Calculated properties

We ran a mean-field microkinetic model on rev-vdW-DF2 (worse than guessing on published processes) on thermal ALD of Mo on Mo(110) from MoH2(EtCp)2, then O3, then H2 (doses: 10 Pa for 2 s then 100 Pa for 10 s then 100 Pa for 10 s, with 5 s purges) (remark: this model missed its lab check; the precursor already loosens a ligand as it lands; the model has no sink for the precursor's carbon, so any that stays limits growth; saturation is unsure, as dense layers rebuild the surface; no growth of Mo, with solid MoO2 favoured; that may be false, as this functional puts deposition too far uphill) and found that its net number of Mo atoms deposited per unit area per cycle at 100 °C is 0.00 atoms/nm² and its net number of Mo atoms deposited per unit area per cycle at 200 °C is 0.00 atoms/nm².
When thermal ABC-type ALD of MoSi2 (A = Mo(PF3)6, B = SiCl4, C = H2) on Si-terminated tetragonal MoSi2(112) (doses: 10 Pa for 2 s then 100 Pa for 10 s then 100 Pa for 10 s, with 5 s purges) is calculated with a mean-field microkinetic model on r2SCAN+rVV10//rev-vdW-DF2 (worse than guessing on published processes) (remark: this model missed its lab check; no growth of MoSi2; that may be false, as this functional puts deposition too far uphill), the net number of Mo atoms deposited per unit area per cycle at 400 °C is 0.00 atoms/nm² and the net number of Si atoms deposited per unit area per cycle at 400 °C is 0.00 atoms/nm².